DFT results

Compound  System  Theory  Remark  Classical electron capture barrier at charge +1 from the configuration coordinate diagram [eV]  E_b (Marcus), electron capture, q = +1 [eV]
sapphire (alumina)  defect pair of an interstitial hydrogen atom and gallium at the aluminum position, total spin moment of 0 μB in the +1 charge state and 1 μB in the 0 charge state, with a metastable structure in the +1 charge state  HSE06 hybrid DFT  one charge is never the lowest (negative U); the carrier changes its orbital on the way; one vibration describes it poorly; from an extrapolated curve; such barriers missed their lab check, and real ones can be far lower  0.42  0.26